Task: estimate the r2SCAN+D3(BJ) result for neutral antisite Se on the S sublattice (Se_S) (site 2 of 3) in WMoS3Se in Cm (36-atom supercell).
Answer: average outward movement of the atoms coordinating the defect site 0.011 angstrom and largest host-atom relaxation distance 0.039 angstrom

Task: estimate the DFT (r2SCAN) result for SrCaMgP2 in Cmc21.
Answer: atomic volume 24.9 Å³ per atom